When In₂PdIrSr (space group P4/nmm, No. 129) is calculated with r2SCAN, the N(E_F) is 0.49 per eV per atom.

We ran r2SCAN on Al₂Zn₁₅Zr₂ (space group R3̄m, No. 166) and found that its N(E_F) is 0.26 per eV per atom.

We ran r2SCAN on CuUGe (space group P6̄m2, No. 187) and found that its N(E_F) is 0.74 per eV per atom.

When Zr3Rh2Ag (space group P4/mmm) is calculated with r2SCAN, the N(E_F) is 0.86 per eV per atom.

When La₃Ge₄ (space group Immm, No. 71) is calculated with r2SCAN, the N(E_F) is 0.48 per eV per atom.

When Zn₂NiCe (space group Cmcm, No. 63) is calculated with r2SCAN, the N(E_F) is 0.87 per eV per atom.

We ran r2SCAN on Ni₄MgSc (space group F4̄3m, No. 216) and found that its N(E_F) is 0.65 per eV per atom.

We ran r2SCAN on La₆Ge₂Si (space group Immm, No. 71) and found that its N(E_F) is 0.74 per eV per atom.

We ran r2SCAN on Ba2Pt3 (space group Cmce) and found that its N(E_F) is 0.26 per eV per atom.

When SnMoNb₂ (space group P4₂/mmc, No. 131) is calculated with r2SCAN, the N(E_F) is 0.46 per eV per atom.

When BiInPd₄ (space group C2/m, No. 12) is calculated with r2SCAN, the N(E_F) is 0.41 per eV per atom.

When PtPd₂Sc₈ (space group C2/m, No. 12) is calculated with r2SCAN, the N(E_F) is 0.70 per eV per atom.